When Mg3Zn4Ge4TeO18 in P3 is calculated with DFT-PBEsol, the binding energy of a hydrogen-like donor is 26.14 meV, the orbital radius of a hydrogen-like donor is 20.6 Å and the static permittivity that screens a point charge is 13.3.

When RbNa5Be8O11 in P-1 is calculated with DFT-r2SCAN, the binding energy of a hydrogen-like donor is 190.88 meV, the orbital radius of a hydrogen-like donor is 5.0 Å and the static permittivity that screens a point charge is 8.5.

We ran DFT-r2SCAN on NaMgH3 in Pnma and found that its binding energy of a hydrogen-like donor is 70.02 meV, its orbital radius of a hydrogen-like donor is 9.4 Å and its static permittivity that screens a point charge is 10.9.

We ran DFT-r2SCAN on LuSb2O4Cl in P4/mmm and found that its binding energy of a hydrogen-like donor is 4.01 meV, its orbital radius of a hydrogen-like donor is 52.0 Å and its static permittivity that screens a point charge is 35.2.